DFT results

According to HSE06, an N vacancy near the interface of pseudomorphic Al0.5Ga0.5N on GaN(0001) (4.1 Å into the Al0.5Ga0.5N from interface 2, the N face, (000-1), of GaN against Al0.5Ga0.5N, at a site bonded to 2 Al + 2 Ga) (remark: one site in one model) has a total spin moment in charge state 0 of 1 μB, a shortest Al-Ga internuclear distance across the vacancy with the defect in charge state 0 of 2.96 Å and a Hirshfeld spin population of the most spin-polarized atom, Ga, charge state 0 of 0.25 μB.
According to HSE06, an As dangling bond (backed by two Ga) with S in place of the As near the interface of Al2O3 on As-terminated GaAs(001) (d = 0.7 Å into GaAs, interface 1: upper As-term. GaAs(001)/Al2O3) (remark: one site in one model) has a total spin moment in charge state 0 of 0.00 μB, a shortest bond length of the S atom, to Ga, charge state 0 of 2.291 Å and an atomic charge of S in the intrinsic atomic orbital basis, charge state 0 of -0.40 e.
At the HSE06 level, a near-interface Si vacancy in SiO2/Si0.75Ge0.25(001) with the Si0.75Ge0.25 strained to match Si (z = 5.0 Å into Si0.75Ge0.25, with z = 0 at interface 1, site surrounded by 1 Ge and 3 Si nearest neighbours) (remark: one site in one model) shows a total spin moment in charge state -1 of 1 μB, a smallest Si-Si interatomic distance across the vacant site (charge state -1) of 2.55 Å and a Hirshfeld spin population of the most spin-polarized atom, Si, charge state -1 of 0.41 μB.
According to RPBE-D3(0) on r2SCAN+rVV10 geometries, 1H-WSe2 monolayer (free-standing) with two nearest-possible Se vacancies on opposite faces, plus one O atom (permeation TS) (remark: bonds of the sheet break open) has a total m_spin of 2 μB.
At the rev-vdW-DF2 on r2SCAN+rVV10 geometries level, one Br atom on free-standing graphene with a divacancy whose 4 rim atoms are replaced by N and O in turn (permeation TS) (remark: bonds of the sheet break open) shows a total m_spin of 0.58 μB.
According to HSE06, a Ge dangling bond (backed by two Si and one Ge) with P in place of the Ge near the interface of SiO2 on relaxed Si0.5Ge0.5(001) (0.9 Å into the Si0.5Ge0.5 from interface 1) (remark: one site in one model) has a total spin moment in charge state 0 of 0.00 μB, a shortest bond length of the P atom, to Si, charge state 0 of 2.291 Å and an atomic charge of P in the intrinsic atomic orbital basis, charge state 0 of -0.28 e.
According to HSE06, near-interface C_O plus H in an a-HfO2/a-InGaZnO4 stack (a-InGaZnO4 side of interface 1, d = 6.1 Å) (remark: one site in one model; the passivant doesn't stay bonded at the defect; its depth differs with its charge) has a total spin moment in charge state +7 of 0.00 μB.
At the HSE06 level, an O vacancy near the interface of orthorhombic HfO2(100) on amorphous SiO2 (0.7 Å into the orthorhombic HfO2 from interface 1, at a site bonded to 2 Hf) (remark: one site in one model) shows a total spin moment in charge state +1 of 1 μB, a smallest Hf-Hf interatomic distance across the vacant site (charge state +1) of 3.61 Å and a Hirshfeld spin population of the most spin-polarized atom, Hf, charge state +1 of 0.38 μB.
At the HSE06 level, a Zn_Ga substituent at a Ga dangling-bond site with three N back-bonds near the SiO2/polar-GaN interfaces (0.6 Å from the SiO2/Ga-face GaN(0001) interface (interface 1), on the GaN side) (remark: one site in one model) shows a total spin moment in charge state 0 of 0.00 μB, a shortest bond length of the Zn atom, to N, charge state 0 of 1.948 Å and an atomic charge of Zn in the intrinsic atomic orbital basis, charge state 0 of 1.46 e.
At the HSE06 level, B occupying a lattice site of Si with additional H near the interface between a film of HfO2 and its Si(001) substrate (3.1 Å below the upper HfO2/Si(001) interface (interface 1), in the Si) (remark: one site in one model; the passivant doesn't stay bonded at the defect) shows a total spin moment in charge state -2 of 0.00 μB.
According to rev-vdW-DF2 on r2SCAN+rVV10 geometries, one H2 molecule on free-standing monolayer 1H-MoS2 with a vacancy of one Mo and all its six S neighbours (dissociated and chemisorbed) (remark: one such state, which may not be the lowest) has a total m_spin of 4 μB.
At the HSE06 level, a V_O defect in the vicinity of the interface between Al2O3 and the In-terminated (001) surface of InAs (1.1 Å into the amorphous Al2O3 from interface 2, the lower cation-terminated (001) face of InAs against Al2O3, at a site bonded to 2 Al + 1 In) (remark: one site in one model) shows a total spin moment in charge state +1 of 1 μB, a shortest Al-In internuclear distance across the vacancy with the defect in charge state +1 of 3.07 Å and a Hirshfeld spin population of the most spin-polarized atom, In, charge state +1 of 0.32 μB.
At the HSE06 level, an N dangling bond (backed by two Si) with S in place of the N near the interface of Si3N4 on the polar faces of GaN (5.4 Å into the amorphous Si3N4 from interface 1, the Ga face, (0001), of GaN against Si3N4) (remark: one site in one model) shows a total spin moment in charge state +1 of 1 μB, a shortest bond length of the S atom, to Si, charge state +1 of 2.120 Å, an atomic charge of S in the intrinsic atomic orbital basis, charge state +1 of -0.29 e and a Hirshfeld spin population of the most spin-polarized atom, S, charge state +1 of 0.28 μB.
At the HSE06 level, H_i near the interface between amorphous SiO2 and β-Ga2O3(010) (z = 1.6 Å into a-SiO2 (z = 0 at interface 2), nearest bonded atoms 1 O at q = +1 and 1 Ga at q = -1) (remark: one site in one model) shows a total spin moment in charge state +1 of 0.00 μB, a shortest bond length of the H atom, to O, charge state +1 of 1.034 Å and an atomic charge of H in the intrinsic atomic orbital basis, charge state +1 of 0.40 e.
At the HSE06 level, interstitial O near the interface of amorphous Al2O3 on amorphous SiO2 (0.1 Å into the amorphous SiO2 from interface 2, bonded to 1 Al + 1 O at charge +1, bonded to 3 Al at charge -2) (remark: one site in one model) shows a total spin moment in charge state 0 of 0.00 μB, a shortest bond length of the O atom, to O, charge state 0 of 1.459 Å and an atomic charge of O in the intrinsic atomic orbital basis, charge state 0 of -0.47 e.
At the HSE06+D3(BJ) level, a W vacancy near the h-BN/monolayer WSe2 interface (3.2 Å from interface 2 on the monolayer WSe2 side, 6-fold Se-coordinated site) (remark: one site in one model; the carrier is trapped on other atoms nearby) shows a total spin moment in charge state -1 of 1 μB, a smallest Se-Se interatomic distance across the vacant site (charge state -1) of 3.24 Å and a Hirshfeld spin population of the most spin-polarized atom, W, charge state -1 of 0.27 μB.
At the HSE06 level, S on As's site in free-standing monolayer arsenene (buckled honeycomb) (remark: such sites, shapes and spins missed their lab check) shows a N_↑ − N_↓ (q = +1) of 0.0 μB, a dNN(S–As), q = +1 of 2.36 Å, a Bader charge of the S atom in charge state +1 of -0.57 e, a N_↑ − N_↓ (q = 0) of 1 μB, a dNN(S–As), q = 0 of 2.28 Å and a Bader charge of the S atom in charge state 0 of -0.62 e.
At the HSE06+D3(BJ) level, a missing oxygen atom with 2 added hydrogen atoms near the monolayer-WS2/amorphous-HfO2 interface (a-HfO2 side of interface 1, d = 1.1 Å) (remark: one site in one model; the passivant doesn't stay bonded at the defect; the defect moves or rebonds away from this site) shows a total spin moment in charge state +4 of 0.00 μB.
According to HSE06, a regular Hf atom (as a self-trapping site) near the interface of amorphous HfO2 on amorphous InGaZn4O7 (3.4 Å into the amorphous HfO2 from interface 2, at a site bonded to 6 O) (remark: one site in one model) has a total spin moment in charge state 0 of 0.00 μB.
At the RPBE-D3(0) on r2SCAN+rVV10 geometries level, a single B atom on a freestanding 1H-WS2 monolayer with one S vacancy in the top surface (final site for approach from below) (remark: bonds of the sheet break open) shows a total m_spin of 1 μB.
According to rev-vdW-DF2 on r2SCAN+rVV10 geometries, one Si atom on free-standing graphene with a six-atom hole (one ring) (permeation TS) (remark: the top is no saddle, but the path's highest minimum; the spin state depends on the k-mesh) has a total m_spin of 0.00 μB, a maximum magnitude of an atomic moment opposed to the main moment, PAW-sphere integrated of 0.52 μB and a m_max in the PAW sphere of 0.52 μB.
According to HSE06, an O dangling bond (backed by one Si) with Cl in place of the O near the interface of SiO2 on Si(001) (model 2) (a-SiO2 side of interface 2, d = 3.8 Å) (remark: one site in one model) has a total spin moment in charge state 0 of 0.00 μB, a shortest bond length of the Cl atom, to Si, charge state 0 of 2.023 Å and an atomic charge of Cl in the intrinsic atomic orbital basis, charge state 0 of -0.28 e.
At the HSE06 level, an O vacancy with 2 N in place of 2 O beside it near the interface of orthorhombic Hf0.5Zr0.5O2(100) on amorphous SiO2 (0.7 Å into the orthorhombic Hf0.5Zr0.5O2 from interface 1) (remark: one site in one model) shows a total spin moment in charge state +1 of 1 μB and a Hirshfeld spin population of the most spin-polarized atom, N, charge state +1 of 0.65 μB.
According to HSE06, interstitial O near the interface of amorphous SiO2 on amorphous InGaZnO4 (model 2) (1.9 Å into the amorphous SiO2 from interface 2, bonded to 1 O at charge +1, bonded to 1 In + 1 Si at charge -2) (remark: one site in one model) has a total spin moment in charge state +1 of 1 μB, a shortest bond length of the O atom, to O, charge state +1 of 1.315 Å, an atomic charge of O in the intrinsic atomic orbital basis, charge state +1 of -0.14 e and a Hirshfeld spin population of the most spin-polarized atom, O, charge state +1 of 0.69 μB.
According to HSE06, interstitial H near the interface of SiO2 on 4H-SiC(11-20) (6.8 Å into the 4H-SiC from interface 1, bonded to 1 C + 1 Si at charge +1, bonded to 4 Si at charge -1) (remark: one site in one model) has a total spin moment in charge state +1 of 0.00 μB, a shortest bond length of the H atom, to C, charge state +1 of 1.109 Å and an atomic charge of H in the intrinsic atomic orbital basis, charge state +1 of 0.26 e.
According to HSE06, interstitial H near the interface of HfO2 on Ga-terminated GaAs(001) (5.4 Å into the GaAs from interface 2, the lower cation-terminated (001) face of GaAs against HfO2, bonded to 1 As + 1 Ga at charge +1, bonded to 1 Ga at charge -1) (remark: one site in one model) has a total spin moment in charge state 0 of 1 μB, a shortest bond length of the H atom, to Ga, charge state 0 of 1.675 Å, an atomic charge of H in the intrinsic atomic orbital basis, charge state 0 of -0.07 e and a Hirshfeld spin population of the most spin-polarized atom, As, charge state 0 of 0.34 μB.
At the HSE06 level, hydrogen interstitial near the interface between orthorhombic Hf0.5Zr0.5O2(100) and amorphous Al2O3 (z = 3.6 Å into a-Al2O3 (z = 0 at interface 1), nearest bonded atoms 1 O at q = +1 and 2 Al at q = -1) (remark: one site in one model) shows a total spin moment in charge state -1 of 0.00 μB, a shortest bond length of the H atom, to Al, charge state -1 of 1.580 Å and an atomic charge of H in the intrinsic atomic orbital basis, charge state -1 of -0.29 e.
According to HSE06, Nb substituting for W next to F substituting for S in free-standing single-layer 2H-WS2 (remark: such sites, shapes and spins missed their lab check) has a N_↑ − N_↓ (q = +1) of 1 μB, a dNN(Nb–F), q = +1 of 2.21 Å, a Bader charge of the Nb atom in charge state +1 of 1.74 e, a dNN(F–W), q = +1 of 2.19 Å, a Bader charge of the F atom in charge state +1 of -0.74 e and a N_↑ − N_↓ (q = 0) of 0.0 μB.
According to HSE06, a vacant O site with H introduced at the defect near the boundary between Si4O5N2 and (001)-oriented Si (a-Si4O5N2 side of interface 1, d = 1.5 Å) (remark: one site in one model; the passivant doesn't stay bonded at the defect) has a total spin moment in charge state +1 of 0.00 μB, a shortest bond length of the H atom, to N, charge state +1 of 1.033 Å and an atomic charge of H in the intrinsic atomic orbital basis, charge state +1 of 0.33 e.
At the HSE06+D3(BJ) level, an S vacancy near the a-Al2O3/monolayer-MoS2 interface (1.5 Å from interface 1 on the monolayer MoS2 side, 3-fold Mo-coordinated site) (remark: one site in one model; a broken-symmetry spin state) shows a total spin moment in charge state -1 of 1 μB, a smallest Mo-Mo interatomic distance across the vacant site (charge state -1) of 3.08 Å and a Hirshfeld spin population of the most spin-polarized atom, Mo, charge state -1 of 0.64 μB.
According to HSE06-D3(BJ) on r2SCAN+rVV10 geometries, one C atom on free-standing monolayer h-BN with a six-atom hole (one ring) (where it lands) has a total m_spin of 2 μB and a calculated E_LUMO − E_HOMO at Γ (66 sheet atoms per periodic cell) of 2.34 eV.
At the HSE06 level, near-interface N_O plus H in an a-HfO2/a-In2O3 stack (a-In2O3 side of interface 1, d = 0.6 Å) (remark: one site in one model; the passivant doesn't stay bonded at the defect; its depth differs with its charge) shows a total spin moment in charge state +4 of 2 μB and a Hirshfeld spin population of the most spin-polarized atom, N, charge state +4 of 1.14 μB.